Calculated properties

Task: estimate the GGA-PBEsol result for Zr-alloyed SrTiO3 perovskite with 1 Zr on the Ti sublattice per 4 formula units ((110)-oriented film fully strained on SrRuO3, P1 symmetry, pseudocubic axes a ≤ b) (remark: not checked against measurements; for one orientation of the dopants).
Answer: lattice constant a 3.939 Å, lattice constant b 3.941 Å, lattice constant c 3.900 Å, volume per formula unit 60.53 Å³, mean bond angle at the anions that join octahedra 164.4 degrees and largest deviation of a cell angle from 90° 1.2 degrees

Q: What does DFT-LDA give for a rutile cell of 8 TiO2 formula units in which 2 In and 1 Mo occupy Ti sites (lowest-energy configuration found, zero stress, space group Imm2, ideal rutile axes a ≤ b) (remark: not checked against measurements)?
A: The lattice constant a is 4.670 Å, the lattice constant b is 4.670 Å, the lattice constant c is 3.022 Å, the volume per formula unit is 32.92 Å³ and the largest deviation of a cell angle from 90° is 2.3 degrees.

Task: estimate the GGA-PBEsol result for body-centered cubic sodium.
Answer: lattice constant a 4.171 Å
When Na (Im-3m) is measured, a = 4.291 Å (bcc).

Task: estimate the r²SCAN result for YPdAl (Pnma) (axes b < a < c).
Answer: lattice constant a 6.934 Å, lattice constant b 4.444 Å and lattice constant c 7.716 Å

Q: What does r2SCAN+rVV10 give for rutile-structured TiO2 ((111)-oriented film under -0.5% epitaxial strain, C2/m symmetry, axes of the ideal rutile cell, a ≤ b) (remark: not checked against measurements)?
A: The lattice constant a is 4.567 Å, the lattice constant b is 4.567 Å, the lattice constant c is 2.952 Å, the volume per formula unit is 30.79 Å³ and the largest deviation of a cell angle from 90° is 0.3 degrees.

Q: What does DFT-LDA give for nitrogen-deficient layered hexagonal Al0.67Sc0.33N (no buckling allowed) with Mg at a cation fraction of 6.25% compensated by vacancies at 2.08% of the nitrogen positions (stress-free, Al29Sc16Mg3N47 SQS supercell, one configuration) (remark: not checked against measurements)?
A: The lattice constant a is 3.432 Å and the lattice constant c is 4.230 Å.

Task: estimate the DFT-LDA result for wz-Al0.67Sc0.33N with a cation-site Ga concentration of 8.33% (stress-free, Al28Sc16Ga4N48 SQS supercell, one configuration).
Answer: lattice constant a 3.248 Å and lattice constant c 4.951 Å

Task: estimate the r²SCAN result for wz-Ga0.75Sc0.25N with a cation-site Gd concentration of 8.33% (stress-free, Ga32Sc12Gd4N48 SQS supercell, one configuration) (remark: not checked against measurements).
Answer: lattice constant a 3.335 Å and lattice constant c 5.231 Å